Ge(110):H (1 ML H on the top Ge atoms) after adsorption of 0.7 O per nm², 1.36 nm² cell by HSE06//r²SCAN+rVV10 (remark: r2SCAN+rVV10 missed its lab check on level shifts) -> E_vac(modified) − E_vac(unmodified), each relative to the potential deep in the slab 0.17 eV
Zn₄SeS₃ (P4̄3m), point defect Kᵢ, an ordered alloy by r²SCAN -> QTAIM charge of the K atom with the defect in the +1 charge state 0.66 e